At the DFT (r2SCAN) level, a neutral Ca-site vacancy in CaCuPtGe2 [No. 119] (periodic cell with 25 atoms) shows an average outward movement of the atoms coordinating the defect site of 0.001 Å and a largest host-atom relaxation distance of 0.086 Å.
At the DFT (r2SCAN) level, a neutral Ru-site vacancy in Cr2Ru [No. 227] (periodic cell with 24 atoms) shows an average outward movement of the atoms coordinating the defect site of -0.010 Å and a largest host-atom relaxation distance of 0.040 Å.
According to DFT (r2SCAN), a neutral Sc-on-Mo antisite defect in MgSc2MoO6 [No. 146] (periodic cell with 40 atoms) has an average outward movement of the atoms coordinating the defect site of 0.063 Å and a largest host-atom relaxation distance of 0.096 Å.
According to DFT (r2SCAN), a neutral Ir-on-Hf antisite defect in ScHfIrCo [No. 216] (periodic cell with 32 atoms) has an average outward movement of the atoms coordinating the defect site of -0.004 Å and a largest host-atom relaxation distance of 0.104 Å.
At the DFT (r2SCAN) level, a neutral Sb-on-Hf antisite defect in La3HfSb5 [No. 193] (periodic cell with 36 atoms) shows an average outward movement of the atoms coordinating the defect site of 0.070 Å and a largest host-atom relaxation distance of 0.137 Å.
According to DFT (r2SCAN), a neutral Hf-site vacancy in HfFe2Ge [No. 225] (periodic cell with 32 atoms) (remark: doubtful: the run may have ended in a false, metastable or unconverged electronic or spin state) has an average outward movement of the atoms coordinating the defect site of -0.408 Å and a largest host-atom relaxation distance of 0.408 Å.
According to DFT (r2SCAN), a neutral As-site vacancy in SrRh6SiAs3 [No. 187] (periodic cell with 33 atoms) has an average outward movement of the atoms coordinating the defect site of 0.048 Å and a largest host-atom relaxation distance of 0.169 Å.
According to DFT (r2SCAN), a neutral Si-site vacancy in Zr2Cr3Si [No. 194] (periodic cell with 36 atoms) has an average outward movement of the atoms coordinating the defect site of 0.003 Å and a largest host-atom relaxation distance of 0.019 Å.
According to DFT (r2SCAN), a neutral O-site vacancy (next to 4 La) in La3Y2LuO9 [No. 156] (periodic cell with 45 atoms) has an average outward movement of the atoms coordinating the defect site of 0.033 Å and a largest host-atom relaxation distance of 0.134 Å.
According to DFT (r2SCAN), a neutral O-site vacancy in Ba4In2O [No. 11] (periodic cell with 28 atoms) has an average outward movement of the atoms coordinating the defect site of 0.218 Å and a largest host-atom relaxation distance of 0.333 Å.
According to DFT (r2SCAN), a neutral In-on-Sc antisite defect in ScRhIn5 [No. 123] (periodic cell with 28 atoms) has an average outward movement of the atoms coordinating the defect site of 0.019 Å and a largest host-atom relaxation distance of 0.076 Å.
According to DFT (r2SCAN), a neutral Ge-on-Sn antisite defect in AgSn2GeAs4 [No. 121] (periodic cell with 32 atoms) has an average outward movement of the atoms coordinating the defect site of -0.164 Å and a largest host-atom relaxation distance of 0.165 Å.
At the DFT (r2SCAN) level, a neutral Nb-site vacancy (next to 1 Ge, 7 Mo and 6 Nb) in Nb6Mo5Ge [No. 12] (periodic cell with 24 atoms) shows an average outward movement of the atoms coordinating the defect site of -0.022 Å and a largest host-atom relaxation distance of 0.118 Å.
According to hybrid DFT (HSE06), a neutral Se-on-S antisite defect in ordered Cd0.4Zn0.6S0.2Se0.8 [No. 5] (periodic cell with 40 atoms) has an average outward movement of the atoms coordinating the defect site of 0.087 Å and a largest host-atom relaxation distance of 0.098 Å.
According to DFT (r2SCAN), a neutral Sn-on-Si antisite (next to 2 C and 2 Ge) in SnSi7C2Ge6 [Imm2] (32-atom cell) has an average outward movement of the atoms coordinating the defect site of 0.236 Å and a largest host-atom relaxation distance of 0.265 Å.
According to DFT (r2SCAN), a neutral Sb vacancy in AgSnSb [F-43m] (24-atom cell) has an average outward movement of the atoms coordinating the defect site of 0.018 Å and a largest host-atom relaxation distance of 0.106 Å.
At the DFT (r2SCAN) level, a neutral Y vacancy in Y2PtNi3Si4 [P-4m2] (30-atom cell) shows an average outward movement of the atoms coordinating the defect site of -0.019 Å and a largest host-atom relaxation distance of 0.076 Å.
At the DFT (r2SCAN) level, a neutral Rh vacancy in RhCoAl2 [Fm-3m] (32-atom cell) shows an average outward movement of the atoms coordinating the defect site of -0.119 Å and a largest host-atom relaxation distance of 0.119 Å.
At the DFT (r2SCAN) level, a neutral Y-site vacancy in Y3AgIn5 [No. 157] (periodic cell with 27 atoms) shows an average outward movement of the atoms coordinating the defect site of -0.050 Å and a largest host-atom relaxation distance of 0.138 Å.
According to DFT (PBEsol), a neutral Fe-site vacancy (next to 8 Co) in Fe5Co4Ni [No. 83] (periodic cell with 30 atoms) has an average outward movement of the atoms coordinating the defect site of -0.038 Å and a largest host-atom relaxation distance of 0.094 Å.
At the DFT (r2SCAN) level, a neutral Zn-on-Be antisite defect (site 1 of 2) in Be2ZnTe3 [No. 9] (periodic cell with 36 atoms) shows an average outward movement of the atoms coordinating the defect site of 0.139 Å and a largest host-atom relaxation distance of 0.149 Å.
At the DFT (r2SCAN) level, a neutral Zr vacancy (next to 3 C and 3 N) in Hf2Zr3C2N3 [Cm] (30-atom cell) shows an average outward movement of the atoms coordinating the defect site of 0.134 Å and a largest host-atom relaxation distance of 0.147 Å.
At the hybrid DFT (HSE06) level, a neutral Ge-on-Si antisite in SnGeSi2O8 [P-4] (24-atom cell) shows an average outward movement of the atoms coordinating the defect site of 0.119 Å and a largest host-atom relaxation distance of 0.140 Å.
At the DFT (r2SCAN) level, a neutral Al-site vacancy (12-fold site) in V2Al3 [No. 12] (periodic cell with 30 atoms) shows an average outward movement of the atoms coordinating the defect site of -0.024 Å and a largest host-atom relaxation distance of 0.196 Å.